formula  space group  system  theory  remark  result
surface reaction SiH3N(CH3)2* → SiH2N(CH3)2* + H* on the silicon-terminated (111) face of C54-phase TiSi2 at an initial C6H6 coverage of 1.7 per nm²  -  slab area 1.82 × 10⁻¹⁴ cm² per cell  RPBE//rev-vdW-DF2  the clean surface's cell may differ in width  change in transition-state energy from the clean surface, with both energies relative to the gas 0.04 eV
fluorine incorporated in place of oxygen in an amorphous In-Ga-O network (In-to-Ga ratio of 3 to 1)  -  mean over 3 sites with 2 In + 1 Ga around the defect's anion  HSE06  a learned potential made the glass; not checked against measurements; a lower hop is often missed; one hop doesn't show how mobile it is  lowest energy barrier for one F jump between sites at charge state +1 1.70 eV
glassy HfO2  -  one triplet O2 molecule, static geometry at the minimum-energy site of one simulation cell, centre 2.2 Å from the closest atom of the guest-free glass, closest contact O···O = 2.45 Å  r2SCAN+rVV10  a learned potential made the glass; the search can miss sites where the gas takes an electron or reacts  maximum guest harmonic frequency in the frozen-host approximation 1520 cm^-1; 2nd highest guest harmonic frequency in the frozen-host approximation 290 cm^-1; 3rd highest harmonic vibrational wavenumber of the guest in the rigid glass 250 cm^-1; 4th highest guest harmonic frequency in the frozen-host approximation 200 cm^-1; 5th highest guest harmonic frequency in the frozen-host approximation 180 cm^-1; 6th highest guest harmonic frequency in the frozen-host approximation 150 cm^-1
elementary step Ir(cyclo[CCH2CH2CHCHCH2CH2CH])(MeCp)(ads) → Ir(MeCp)(ads) + cyclo[CCH2CH2CHCHCH2CH2CH](ads) on Ir(100)  -  -  harmonic transition-state theory on r2SCAN+rVV10//rev-vdW-DF2  the same calculation in rev-vdW-DF2 missed its lab check on barriers; a much lower path may exist; no saddle, and the path may rise further  log10 of the site-normalized backward rate constant in s⁻¹ at unit coverages, 300 °C -1.6
interstitial oxygen in a stack of amorphous Ta2O5 sandwiched between TiN(001) electrodes with 5.2 more O atoms per nm²  -  at interface 1, 8.7 Å from the electrode's outer plane, in amorphous Ta2O5, 8.6×10¹³ per cm²  LAK  one site in one model; includes a wider rearrangement of the stack; a lone defect's would differ; only one void was searched; not checked against measurements  formation energy with E_F at the electrode Fermi level, relative to O2 molecules -2.93 eV
borosilicate glass with a 4:15 molar ratio of boron to silicon (model composition Si30B8O72)  -  reaction Si-O + H2 → Si-H + H-O of one molecule with one Si-O bond, attack on Si bonded to 4 O, cleaving one typical 1.63 Å bond to O that bridges 2 Si at 124°  rev-vdW-DF2 on r2SCAN+rVV10 geometries  barely checked against measurements; the glass is a bond-switching model; probably about 0.2 eV too low, to judge by coupled cluster on molecules  E(TS) − E(free molecule) − E(empty glass) 2.59 eV; transition-state energy above the molecule's lowest state beside the bond 2.71 eV
non-crystalline In-Zn oxide of metal composition In:Zn = 1:1  -  In atom (bonded to 5 O; 3.95 Å from the defect) at an O vacancy holding one H (charge +1; as H on metal; the missing O was bonded to 1 In and 3 Zn; nearest metals Zn at 2.0 Å, In at 2.2 Å, Zn at 2.3 Å, In at 3.0 Å and Zn at 3.1 Å)  r²SCAN  not checked against measurements; a learned potential made the glass; includes a lasting rearrangement of the glass; without the cell's charged background, about 0.2 eV higher per unit of positive charge; with the core hole its sign may differ  In 1s BE shift (initial state only) vs. mean In BE of the defect-free film 0.38 eV; ΔE_B(In 1s, initial state) with respect to the same site in the defect-free cell 0.24 eV
glassy GeSe  -  reaction Ge-Ge + H2O → Ge-OH + H-Ge of one molecule with one Ge-Ge bond, selected typical bond: 2.56 Å, target Ge coordination: 1 Se and 2 Ge, leaving Ge coordination: 1 Se and 3 Ge, angles to the bond at the leaving atom: 98°, 128°, 132°  transition-state theory on r2SCAN+rVV10  not checked against measurements; a learned potential made the glass; other bonds change too; may be several orders of magnitude too high; includes the molecule's move from another atom, where it may react more easily; the attacked bond doesn't fully break; no tunnelling or back reaction  log10 of the rate constant in s⁻¹ from the pre-reaction complex at 25 °C -13.9
substitutional chlorine impurity (Cl_O) in amorphous In-Ga-Zn-O of composition In:Ga:Zn = 2:2:1  -  average over sites  HSE06  a learned potential made the glass; not checked against measurements; a lower hop is often missed; one hop doesn't show how mobile it is; the sites that gave a value needn't be typical  lowest energy barrier for one Cl jump between sites at charge state +1 1.18 eV
OH-terminated α-cristobalite SiO2(101) with 4.9 OH nm⁻² as single silanols  -  reaction O-H* + BH3 → O-BH2* + H2 (first ligand exchange), simulation box cross-sectional area: 1.63 nm2  r2SCAN+rVV10  -  ZPVE correction to ΔE‡ referenced to the adsorbed reactants -0.07 eV; ZPE contribution to the barrier height measured from the separated reactants 0.09 eV; ZPE correction to the pre-reaction adsorption energy 0.16 eV; ΔZPE (separated reactants → separated products) -0.12 eV
glassy Ga2O3  -  one Kr atom, most favorable site in one cell, center to nearest glass atom 1.38 Å before insertion, shortest contact after insertion 2.78 Å for Kr–O  PBE0-D3(BJ) on r2SCAN+rVV10 geometries  not checked against measurements; a learned potential made the glass; bonds of the glass change  insertion energy (from the gas phase, negative when bound) 1.36 eV
In2O3 (Ia-3) with Ce on 6.25% of the In sites (1.9×10²¹ cm⁻³)  -  periodic array of neutral dopants, site beside 6 O, at the undoped r2SCAN lattice, site symmetry 2, no spin-orbit coupling  TASK on r2SCAN geometries  not checked against measurements; another form is close in energy, and other methods may prefer it; one dopant per cell can't show mixed charge states; dopant states pin the Fermi level, so the carrier count is an estimate  number of conduction-band electrons per donor 0.32
monoclinic ZrO2  P21/c  O vacancy paired with substitutional Mg on the Zr site, charge -1, spin 1/2, on the O site with 3 Zr at a mean 2.09 Å, about C1 symmetry, nucleus: O with 3 Zr at 2.09 to 2.24 Å and 1 Mg at 2.36 Å, 4.46 Å from the atom with the most spin  HSE06  -  atomic p spin population ρ_p (PAW sphere) 0.015 electrons
bare surface of amorphous InGaZnO4  -  band of the umbrella of CH3 bonded to Al (the lower in wavenumber of 2 such; one mode per cell) at the reacting site before the step AlMe2* → AlMe* + Me* (earlier: AlMe3 monomer dissociates at its bond to Me), computational cell 1.2 nm² in area  PBEsol  not checked against measurements; one small patch, and a learned potential made the glass; rough, from few k-points  IR band intensity per simulation cell (sum over both field directions parallel to the surface) 130 km/mol
reaction 3 MoF5(g) + 6 SiH3CH3(g) → Mo3Si(s) + 5 SiF3CH3(g) + 9 H2(g) + CH3(g)  -  -  ωB97M-V with measured sublimation enthalpies and rev-vdW-DF2's formation energy of the solid  this method missed its lab check  ΔH_rxn(298 K) -22.58 eV
the aqueous cleavage of the Si-Si bond of SiF-Si across the dimer of a nine-atom cage cut from Si(100) and capped with H (a cluster model of silicon) by water  -  3 further explicit waters, in pure water, associative path  ωB97M-V/SMD//B3LYP-D4  this method missed its lab check  ΔG of the product complex vs. separated reactants (25 °C) -79.4 kJ/mol